Calculated properties

Compound & Symmetry & Theory & Density [g/cm^3] & Mean NN distance [angstrom] & Unit-cell parameter a [angstrom] & Lattice parameter b [angstrom] & Unit-cell parameter c [angstrom] & Mean bond length between the Ca site and its 6 nearest neighbours [angstrom] \\
\hline
Li2CaI4 & Cmmm & r2SCAN & 3.973 & 3.088 & 8.662 & 12.35 & 4.391 & 3.109 \\